Calculated properties

unpassivated germanium (100) in the p(2×2) tilted-dimer structure, F atom (bonded to C; F-C 1.37 Å; one of 4 alike) of intact adsorbed hexafluorobutadiene, adsorbate coverage of 0.78 per nm² | r2SCAN ΔSCF on r2SCAN+rVV10 geometries (remark: not checked against measurements) | core-level F 1s binding-energy shift relative to F bonded to C in gaseous C₄F₆, F-C 1.31 Å: -3.64 eV | initial-state part of the F 1s shift (relative to F bonded to C in gaseous C4F6, F-C 1.31 Å): -1.58 eV | final-state (screening) part of the F 1s shift (relative to F bonded to C in gaseous C4F6, F-C 1.31 Å): -2.06 eV
Si₀.₅Ge₀.₅(100) surface with OH bound to the Si atom and H to the Ge atom of each dimer, on alternating sides of the row, F atom (in F5W; bonded to W; accepting an H bond from O; one of 5 alike) of the adsorbed product of the step O-H* + WF6 → O-WF5* + HF, adsorbate coverage of 0.82 per nm² | PBEsol ΔSCF on r2SCAN+rVV10 geometries (remark: not checked against measurements; one random arrangement of the alloy; the product may have lower forms; less sure, as electrons probably drifted into a level that the hole pulls down) | F 1s core-electron binding energy shift (ΔCEBE) relative to F bound to W in an isolated WF₆ molecule: -3.55 eV
pristine RuAl(110), F atom (in C4F3; bonded to C; F-C 1.34 Å) of reacted hexafluorobutadiene (split into 3 × F (on Al and Ru) and C4F3 (on Al and Ru)), adsorbate coverage of 1.00 per nm² | r2SCAN ΔSCF on r2SCAN+rVV10 geometries (remark: not checked against measurements; other products may be lower) | EB(F 1s) plus adsorbate-free surface work function, minus EB of F bonded to C in gaseous C₄F₆ (F–C 1.35 Å): -2.76 eV | initial-state part of the F 1s shift (relative to F bonded to C in gaseous C4F6, F-C 1.35 Å, after adding the adsorbate-free surface's work function): -0.15 eV | final-state (screening) part of the F 1s shift (relative to F bonded to C in gaseous C4F6, F-C 1.35 Å, after adding the adsorbate-free surface's work function): -2.61 eV
pristine AlN(101̄0), F atom (in C5H2F5O2; bonded to C, and to Al of the surface) of reacted hexafluoroacetylacetone (enol) (split into C5H2F5O2 (on Al and N) and F (on Al)), adsorbate coverage of 1.08 per nm² | r2SCAN ΔSCF on r2SCAN+rVV10 geometries (remark: not checked against measurements; other products may be lower) | core-level F 1s binding-energy shift relative to F bonded to C in gaseous Hhfac, a mean over 3 such atoms: -1.43 eV | initial-state part of the F 1s shift (relative to F bonded to C in gaseous Hhfac, a mean over 3 such atoms): 0.49 eV | final-state (screening) part of the F 1s shift (relative to F bonded to C in gaseous Hhfac, a mean over 3 such atoms): -1.92 eV
bare (111)-oriented palladium surface, F atom (in F2N; bonded to N; one of 2 alike) of reacted NF3 (split into F2N (on Pd) and F (on Pd)), adsorbate coverage of 0.95 per nm² | r2SCAN ΔSCF on r2SCAN+rVV10 geometries (remark: not checked against measurements; other products may be lower) | ΔBE(F 1s) vs. F bonded to N in NF₃(g) (adsorbate-free surface work function Φ added): -4.72 eV | F 1s BE shift, initial-state part (adsorbate-free surface WF added, reference: F bonded to N in gas-phase NF₃): -0.83 eV | F 1s BE shift due to final-state effects, referenced to F bound to N in NF₃ vapor (WF of the adsorbate-free surface added to the BE): -3.89 eV
4H-SiC (space group P6₃mc, No. 186), Si-on-C antisite defect next to a F atom occupying a C lattice site, 4H polytype, charge -1, on the C site with 4 Si at 1.89 Å, atom: F with 1 Si at 1.60 Å, part of the defect | r2SCAN ΔSCF (remark: such values missed their lab check, which had only other elements) | F 1s XPS chemical shift vs. F on the C site (q = +1): -2.02 eV | initial-state F 1s binding-energy shift with respect to the F_C defect with charge +1: -2.10 eV | core-hole screening contribution to the F 1s binding-energy shift with respect to substitutional F_C with charge +1: 0.08 eV
alpha-quartz GeO₂, vacancy on the O sublattice next to a F atom occupying an O lattice site, charge +1, atom: F with 1 Ge at 1.74 Å, part of the defect | HSE06 ΔSCF on r2SCAN geometries (remark: such values missed their lab check, which had only other elements) | F 1s XPS chemical shift vs. F on the O site (q = +1): -1.96 eV
half-monolayer (2×1) phase of O in triply coordinated sites on Mo(110), F atom (bonded to C, and to Mo of the surface) of intact adsorbed CF2, adsorbate coverage of 0.89 per nm² | RPBE ΔSCF on r2SCAN+rVV10 geometries (remark: not checked against measurements) | ΔBE(F 1s) vs. F bonded to C in CF₂(g) (adsorbate-free surface work function Φ added): -5.05 eV